[r2SCAN+rVV10] amorphous SiO2 with 4.1 OH per nm², reaction O-[C8H11O2Si]* + MoO2Cl2 → O-MoOCl2(O[C8H11O2Si])* at a full inhibitor layer of trimethoxy(phenyl)silane (bound by SiPh(OMe)3 + H* → SiC8H11O2* + CH4O; 2.1 per nm²), less one molecule per cell,, 1.45 nm² cell (remark: not checked against measurements; one patch of a glass that a learned potential made; the reference layer relaxed to a lower form; the slab has a lower form): ETS − E(separated reactants) = 0.81 eV, energy barrier with respect to the adsorbed state = 1.77 eV, reaction energy from the separated reactants to the adsorbed products = -0.19 eV
[RPBE//r2SCAN+rVV10] clean (110) surface of W, reaction RuO4 → RuO3* + O* (dissociative adsorption), surface cell area 1.13 nm² (remark: r2SCAN+rVV10 missed its lab check on barriers; a higher saddle may lie on the way; a lower path may exist; a structure isn't fully relaxed; other bonds change too; the path was followed in a higher electronic state; the saddle covers only a later part of the step): saddle-point energy relative to the separated reactants = -6.07 eV, energy barrier of the reverse step = 0.90 eV
[HSE06-D3(BJ)//r2SCAN+rVV10] amorphous Si3N4 surface with 4.3 NH2 nm⁻² and 4.3 NH nm⁻², reaction Ru(chd)(CO)3 → Ru(chd)(CO)2* + CO (Ru(chd)(CO)3 = tricarbonyl(1,3-cyclohexadiene)ruthenium) at a full inhibitor layer of butanal (bound by butanal → C4H8O*; 0.9 per nm²), 1.16 nm² surface unit cell (remark: not checked against measurements; an unconfirmed saddle; its edge-sharing tetrahedra may be unusually reactive; one patch of a glass that a learned potential made; the slab has a lower form): ETS − E(separated reactants) = 0.81 eV, energy barrier with respect to the adsorbed state = 1.71 eV, inhibitor-induced shift in transition-state energy (inhibited minus uninhibited surface, each at its best site) = 0.01 eV
[rev-vdW-DF2//r2SCAN+rVV10] bare Ru(0001), reaction Ru(tmm)(CO)3 → Ru(tmm)(CO)3* (between the inhibitors; Ru(tmm)(CO)3 = tricarbonyl(trimethylenemethane)ruthenium) at a full inhibitor layer of benzaldehyde (bound by benzaldehyde → C7H5O* + ½ H2; 2.5 per nm²), less one molecule per cell,, 1.57 nm² cell (remark: not checked against measurements; the inhibitors move aside, over an unknown barrier; the top may be a constrained point on the way into the layer): ETS − E(separated reactants) = -0.14 eV, energy barrier with respect to the adsorbed state = 0.51 eV
[optB88-vdW//r2SCAN+rVV10] amorphous Al2O3 with 7.2 OH/nm², reaction O-[C2H6ClSi]* + MoCl5 → O-MoCl4* + [C2H6ClSi]Cl at a full inhibitor layer of dichlorodimethylsilane (bound by SiMe2Cl2 + H* → SiC2H6Cl* + HCl; 3.6 per nm²), 1.11 nm² surface unit cell (remark: not checked against measurements; from a constrained structure, not a true saddle; one patch of a glass that a learned potential made; the slab has a lower form): ETS − E(separated reactants) = 2.73 eV, energy barrier with respect to the adsorbed state = 3.40 eV
[rev-vdW-DF2//r2SCAN+rVV10] bare molybdenum(110), reaction Mo(cht)(CO)3 → Mo(cht)(CO)3* (between the inhibitors; Mo(cht)(CO)3 = tricarbonyl(cycloheptatriene)molybdenum) at a full inhibitor layer of bis(dimethylamino)dimethylsilane (bound by SiMe2(NMe2)2 → SiC6H17N2* + ½ H2; 2.0 per nm²), 1.54 nm² surface unit cell (remark: not checked against measurements; the inhibitors move aside, over an unknown barrier; the top may be a constrained point on the way into the layer): ETS − E(separated reactants) = 0.57 eV, energy barrier with respect to the adsorbed state = 1.16 eV
[rev-vdW-DF2//r2SCAN+rVV10] bare TiN(100), reaction MoCl5 → MoCl4* + Cl* at a full inhibitor layer of butyltrihydroxysilane (bound by Si(nBu)(OH)3 → SiC4H11O3* + ½ H2; 5.6 per nm²), less one molecule per cell,, 1.78 nm² cell (remark: not checked against measurements; an unconfirmed saddle): ETS − E(separated reactants) = -0.57 eV, inhibitor-induced shift in transition-state energy (inhibited minus uninhibited surface, each at its best site) = 4.25 eV
[rev-vdW-DF2//r2SCAN+rVV10] bare copper(111), reaction Ta(NMe2)5 → Ta(NMe2)4* + NMe2* (Ta(NMe2)5 = pentakis(dimethylamido)tantalum) at a full inhibitor layer of acetic acid (bound by AcOH → C2H3O2* + ½ H2; 6.7 per nm²), 1.48 nm² surface unit cell (remark: not checked against measurements; a surface atom is drawn up, over an unknown barrier; from a constrained structure, not a true saddle; the inhibitors move aside, over an unknown barrier): ETS − E(separated reactants) = 1.79 eV, energy barrier with respect to the adsorbed state = 2.29 eV, inhibitor-induced shift in transition-state energy (inhibited minus uninhibited surface, each at its best site) = 1.43 eV